At the r²SCAN+rVV10 level, C28H18N4O4S4 (P-1) shows an electron band mass of 3.10 m0.
According to r²SCAN with spin–orbit coupling, NaGa(SO4)2 (C2/m, #12) has a hole-band spin splitting of 0.00 meV, a valence-band spin-splitting constant of 0.00 eV Å, an energy separation of the spin-split conduction bands of 0.00 meV and a k-linear conduction-band spin-splitting coefficient of 0.00 eV Å.
According to r2SCAN, Ca2Cu3AgP4 (P-4m2, #115) has a spectral position of the reflectivity minimum of 580 nm and a dip reflectivity R_dip of 31 %.
At the r2SCAN level, LaYRu2Si2 (P4mm, #99) shows a ruthenium 4d occupation number per atom of 7.5, a band center ε_4d − EF of occupied Ru states of -2.57 eV, a silicon 3p occupation number per atom of 2.8 and a band center ε_3p − EF of occupied Si states of -3.18 eV.
According to r2SCAN, SrYPdSe3 (Cmcm, #63) has an imaginary part of the interband dielectric function at 3 eV of 5.5 and an imaginary part of the interband dielectric function at 5 eV of 5.7.
At the r2SCAN level, Sr2YPd9 (R-3m, #166) shows a maximum ρλ over the transport axes of 31.9 ×10⁻¹⁶ Ω m².
According to r²SCAN+rVV10, AgPbICl2 (P2_1/m, #11) has a calculated direct band gap with SOC of 1.90 eV.
According to r²SCAN+rVV10, CdMnAl4Se8 (P-4) has a highest spin moment in any atom-centred sphere of 4.32 μB.
At the r2SCAN level, HfTaV2Ge2 (P4mm) shows an electronic DOS at the Fermi energy of 0.40 per eV per atom.
According to r2SCAN, Y4N3S (P6_3/mmc, #194) has a partial DOS of Y 4d states at EF per eV and Y atom of 0.27, a partial DOS of N 2p states at EF per eV and N atom of 0.037 and a partial DOS of S 3p states at EF per eV and S atom of 0.022.
At the r²SCAN+U shifted to the HSE06 gap level, Na2InVF8 (Cmmm, #65) shows a long-wavelength refractive index of 1.44, an electronic dielectric constant of 2.07, a refractive index at 589 nm of 1.45, an optical birefringence (λ → ∞) of 0.063, a birefringence Δn at 589 nm of 0.067 and a reciprocal dispersive power of 72.
At the r2SCAN level, La6Pt2In (C2/m, #12) shows a mean net atomic charge of La from Bader analysis of 0.93 e, a mean net atomic charge of Pt from Bader analysis of -1.84 e and a mean net atomic charge of In from Bader analysis of -1.89 e.
At the r²SCAN+U level, La4MgMo2O12 (P-1, #2) shows a me* (DOS) of 3.8 m0, a conduction band effective density of states Nc at 300 K of 1.9e+20 cm^-3, a gap to the next-higher conduction band in the same spin channel of 0.09 eV, a hole effective mass of 29 m0, a hole DOS mass mdh of 16 m0 and an effective density of states at the valence band edge at 300 K of 1.6e+21 cm^-3.
At the r2SCAN level, cubic NpP2O7 shows a volume of 17 Å^3/atom.
According to r2SCAN, Na2SrV4O12 (P4/nbm, #125) has a Sr quadrupolar coupling constant CQ (absolute value) of 29.9 MHz, a highest NQR transition frequency for Sr of 4.98 MHz, a principal component of the electric field gradient at the vanadium site of -4.96 ×10²¹ V/m², a (Vxx − Vyy)/Vzz at the V site of 0.31, a V quadrupolar coupling constant CQ (absolute value) of 6.23 MHz and a highest NQR transition frequency for V of 1.32 MHz.
According to r2SCAN, chalcopyrite NaPN2 (I-42d, #122) has an electron band mass of 0.90 m0.
According to r²SCAN+rVV10, NaPbNpCl6 (P-31c) has a me* (DOS) of 18 m0, a conduction band effective density of states Nc at 300 K of 1.9e+21 cm^-3, a gap to the next-higher conduction band in the same spin channel of 0.00 eV, a hole DOS mass mdh of 20 m0, an effective density of states at the valence band edge at 300 K of 2.3e+21 cm^-3 and a spacing between the uppermost valence band and the next one of like spin of 0.00 eV.
At the r2SCAN level, MnCo6Al5 (Cmmm) shows a magnetic moment per atom of 0.0 μB per atom.
At the r2SCAN level, Nb2NiSn (P4/mmm, #123) shows a niobium 4d occupation number per atom of 4.4, a band center ε_4d − EF of occupied Nb states of -2.24 eV, a nickel 3d occupation number per atom of 8.8, a band center ε_3d − EF of occupied Ni states of -1.77 eV, a tin 5s occupation number per atom of 1.2 and a band center ε_5s − EF of occupied Sn states of -8.60 eV.
At the r2SCAN level, ScPd2AgAl2 (P-3m1, #164) shows a maximum ρλ over the transport axes of 14.6 ×10⁻¹⁶ Ω m².
At the r2SCAN level, Ta3Nb4Pd (Pmmm, #47) shows a partial DOS of Ta 5d states at EF per eV and Ta atom of 0.76, a partial DOS of Nb 4d states at EF per eV and Nb atom of 0.87 and a partial DOS of Pd 4d states at EF per eV and Pd atom of 0.35.
At the r2SCAN level, Cs3RbK2F6 (C2/m, #12) shows a r2SCAN Eg w/o SOC of 6.41 eV.
According to r2SCAN, bct triiron boride has a mean net atomic charge of Fe from Bader analysis of 0.28 e and a mean net atomic charge of B from Bader analysis of -0.84 e.
At the r2SCAN level, La2CoGaC (P4/mmm, #123) shows a reflectance at 450 nm of 51 %, a reflectance at 550 nm of 53 %, a reflectance at 633 nm of 59 % and a reflectance at 650 nm of 60 %.